DFT results

According to rev-vdW-DF2, the surface reaction Mo(CO)2_ads → Mo(CO)_ads + CO_ads on tetragonal MoSi2(112), Si termination (remark: this method puts whole depositions too far uphill) has a ΔE of reaction with adsorbates at infinite separation of 1.20 eV.

At the ωB97M-V/SMD//B3LYP-D4 level, the second transition state in the aqueous oxidation of the Ge-Ge bond of Ge(GeH3)2F-GeH3 (a cluster model of germanium) by H2O2 (3 further explicit waters, etchant at 1 mol/L, multistep oxidation; at this point: Ge-O forms, Ge-Ge breaks and O-O breaks) shows a Ge-Ge Wiberg bond order (bond to the leaving group) of 0.73, an IAO charge on the central Ge atom of 0.61 e and an IAO atomic charge on the departing Ge atom of 0.29 e.

According to RPBE, a Ga DB backed by three N atoms near the interface of Si3N4 with the polar faces of GaN (0.6 Å into the GaN from interface 1, the Ga face, (0001), of GaN against Si3N4, total charge 0, reaction: Ga-H + H′2 → Ga-H′ + HH′) (remark: one path at one site in one model; not checked against measurements) has an E_rel of the initial state (ref. charge-neutral passivated site alone and free H2) of 1.23 eV, a transition-state energy E_TS referenced to the isolated neutral passivated dangling bond and H2(g) of 2.39 eV and a FS energy vs. lone neutral passivated center and H2(g) of 1.23 eV.

According to DD-PBE0 + transition-state theory with r2SCAN prefactors, an interstitial H2 molecule in amorphous In-Ga-Zn oxide (In:Ga:Zn = 2:1:2) (mean over sites beside voids) (remark: a learned potential made the glass; not checked against measurements) has a log10 of the lowest-energy-barrier H2 hop rate per second at 100 °C (charge 0) of 2.4, a log10 of the lowest-energy-barrier H2 hop rate per second at 250 °C (charge 0) of 5.3 and a log10 of the lowest-energy-barrier H2 hop rate per second at 400 °C (charge 0) of 6.9.

At the ωB97M-V//ωB97X-D3(BJ) level, O⁻ formation from gaseous HfOBr2 by electron-induced ion-pair dissociation, leaving HfBr2⁺ (remark: not checked against measurements) shows a reaction threshold energy from thermochemistry at 0 K of 13.26 eV.

At the r2SCAN+rVV10//rev-vdW-DF2 level, the splitting of SiH2CH3* into CH3* and SiH2* on the Mo3Si(110) surface with silicon as the outermost layer (remark: not checked against measurements) shows a ΔE of reaction with adsorbates at infinite separation of 0.34 eV.

According to PBE0-D3(BJ), the gas-phase reaction Ti(OMe)3(OEt) → TiH(OMe)3 + MeCHO (remark: not checked against measurements) has a ΔrH(298 K) of 216.3 kJ/mol and a ΔS(298 K, 1 bar) for the reaction of 165 J/(mol K).

According to HISS, an O vacancy holding two H in amorphous InGaZnO4 of low density (4.75 g/cm³) (8 sampled sites that can trap electrons, Fermi level at the conduction band minimum) (remark: a learned potential made the glass; not checked against measurements) has a fraction of sites with stable charge state 0 of 62 % and a fraction of sites with stable charge state +2 of 38 %.

According to transition-state theory on HSE06-D3(BJ)//r2SCAN+rVV10, the reaction O-H* + Hf(MeCp)2Me(OMe) → O-Hf(MeCp)2Me* + MeOH (Hf(MeCp)2Me(OMe) = methoxo(methyl)bis(methylcyclopentadienyl)hafnium) at a full inhibitor layer of acetic acid (bound by AcOH + OH* → C2H3O2* + H2O; 6.7 per nm²), less one molecule per cell, on a-HfO2 (6.7 OH/nm²) (1.19 nm² cell, gas at 10 Pa) (remark: not checked against measurements; a surface atom is drawn up, over an unknown barrier; an unconfirmed saddle; one patch of a glass that a learned potential made; with estimated vibrations) has an Arrhenius activation energy E_a with the adsorbed state as initial state, T = 250 °C of 1.57 eV, a log10 of the rate constant from the adsorbed state in s⁻¹ at 250 °C of -4.3, a common logarithm of the rate coefficient for the reverse process (per second) at 250 °C of 7.0 and a lg of the reactive collision probability at the surface at 250 °C of -16.1.

At the RPBE at r2SCAN's lattice level, the Be_Si–H_i pair in 4H-carborundum (4H polytype, charge -1, nearly C3v symmetry) shows a H–C bond length at the defect of 1.082 angstrom and a Be–H bond length at the defect of 1.559 angstrom.

According to r2SCAN, slip by 1/6[11-2] on (111) in Si (Fd-3m) (in the glide set, under 2% compressive biaxial strain in the plane) has a modulus of the Burgers vector for this slip of 2.178 angstrom.

At the r2SCAN+rVV10//rev-vdW-DF2 level, the reaction CH3NCH* + O* → CH3NC* + OH* on Mo(111) (remark: the same calculation in rev-vdW-DF2 missed its lab check) shows a barrier height from the separately adsorbed reactants of 0.84 eV.

According to ωB97M-V//ωB97X-D3(BJ), the gas-phase dissociation CH3CCl3⁺ (in loosely held pieces) → CCl3CH2⁺ (rearranged) + H (parent molecule: 1,1,1-trichloroethane) (remark: not checked against measurements) has a fragmentation energy at 0 K of 1.36 eV.

At the LAK level, N_O in the Mo(110)/a-Al2O3/Mo(110) stack with 6.2 excess O per nm² (1.0 Å from the electrode's outer plane at interface 1, at a site bonded to 1 Al + 3 Mo, 8.9×10¹³ per cm²) (remark: one site in one model; the defect moves or rebonds away from this site; includes a wider rearrangement of the stack; only its sign was checked against measurements) shows a ΔSBH for electrons (positive = increase in effective work function) of 0.11 eV.

According to r2SCAN+rVV10, a perovskite (BaTiO3)_8 cell with Al occupying 1 and Ta occupying 1 of the Ti positions (lowest arrangement found, stress-free, space group Cm) (remark: not checked against measurements) has an O character of the VBM of 0.99, a normalised weight w_Ti at the conduction band edge of 0.78, a normalised weight w_Ta at the conduction band edge of 0.14 and a normalised weight w_O at the conduction band edge of 0.07.

At the RPBE//rev-vdW-DF2 level, the elementary step SiH3I* + * → SiH2I* + H* on Cu(111) shows a saddle-point energy with respect to the gaseous reactant of 0.38 eV.